Formula; Space group; System; Method; Result
vacancy-compensated Sc-doped Pca2₁ Hf₀.₇₅Zr₀.₂₅O₂, Sc on 12.5% of cation sites and vacancies on 3.12% of O sites; -; zero external stress, random alloy modelled by one Hf₂₁Zr₇Sc₄O₆₂ SQS; r2SCAN+rVV10; "density 8.670 g/cm³; effective polar phonon frequency 277 cm-1"
nickel disilicide; Fm-3m; Cu randomly substituted for Si, 12.1 defects per 100 lattice sites, i.e. 18% of the Si sublattice; DFT (PBEsol); "density 5.50 g/cm³; volume change from the perfect crystal with as many sites (uncertain by 0.5 points or more) -1.5 %"